Computed values

## amorphous Al2O3 film surface with an areal OH density of 7.2/nm², reaction [C4H12NSi]* + Mo(MeCp)(CO)2(NO) → [C4H12NSi]Mo(MeCp)(CO)(NO)* + CO (Mo(MeCp)(CO)2(NO) = dicarbonyl(methylcyclopentadienyl)(nitrosyl)molybdenum) at a full inhibitor layer of bis(dimethylamino)dimethylsilane (bound by SiMe2(NMe2)2 + H* → SiC4H12N* + C2H7N; 1.8 per nm²), less one molecule per cell,, 1.11 nm² cell
r2SCAN+rVV10 results
remark: not checked against measurements; one patch of a glass that a learned potential made; the slab has a lower form
reaction energy before product desorption, relative to the separated reactants: 0.55 eV
reaction energy from the separated reactants to the separated products: 0.77 eV

## clean InN(0001) with N adatoms, reaction 2 N (adatoms) → N2(g) (desorption of a group V dimer) at two adatoms in neighbouring hollows (bare N and bare N), not counting the cost of moving one adatom there from the 2×2 pattern, 1.30 nm² cell
HSE06-D3(BJ)//r2SCAN+rVV10 results
remark: not checked against measurements
reaction energy including product desorption: -2.77 eV
ΔEr to the adsorbed product state, prior to desorption: -3.00 eV
energy required to desorb the gaseous product: 0.23 eV